First-principles data

- reaction Ir(EtCp)(chd)(g) + 13/2 N2H4(g) → Ir(s) + 13 HCN(g) + 15 H2(g), chd: 1,3-cyclohexadiene: r²SCAN+rVV10//rev-vdW-DF2 (remark: this method missed its lab check, putting depositions too far uphill) ZPE-uncorrected reaction energy (electronic energies only) 17.39 eV, Δ$_r$G at 200 °C, p$_i$ = 1 bar for every gas -0.63 eV, Δ$_r$G at 300 °C, p$_i$ = 1 bar for every gas -3.52 eV, Δ$_r$G at 400 °C, p$_i$ = 1 bar for every gas -6.46 eV
- ZnInGaO4 (space group R3m), Na on In's site, ordered model, charge -2, no free-carrier scattering, 1e20 defects/cm³, averaged over directions: HSE06 (partly with r²SCAN force constants) + T-matrix and Boltzmann transport (remark: the same calculation in r2SCAN missed its lab check on dopants that give free carriers; the defect's scattering is probably a little low; the change in the bonds probably reaches beyond the atoms calculated; the real, disordered material conducts heat much less well) lattice thermal conductivity (T = 300 K, boundary mean free path Λ$_b$ = 20 nm) 5.23 W/mK, lattice thermal conductivity (T = 300 K, boundary mean free path Λ$_b$ = 100 nm) 9.06 W/mK, lattice thermal conductivity (T = 300 K, boundary mean free path Λ$_b$ = 1000 nm) 15.2 W/mK